Calculated properties

Task: estimate the HSE06 result for Au on Zr's site in ZrSiO4 [I41/amd] (remark: spin-orbit coupling matters here, and is left out; less sure for a partly filled d or f shell; a charge may not be stable; the carriers may be the host's own; the host's gap may be too narrow).
Answer: (3+/2+) level relative to the valence band maximum 0.23 eV, (3+/2+) level's depth below the conduction band minimum 6.22 eV, (2+/+) level relative to the valence band maximum 0.64 eV and (2+/+) level's depth below the conduction band minimum 5.82 eV

Task: estimate the r2SCAN+rVV10 result for B interstitial within a freestanding 1T-SnS2 monolayer (remark: depends on the cell's size; a carrier spreads over the cell; such values missed their lab check).
Answer: (+/0) level relative to the valence band maximum 1.51 eV, (+/0) level's depth below the conduction band minimum 0.45 eV and (+1/0) charge transition level relative to the vacuum level -5.61 eV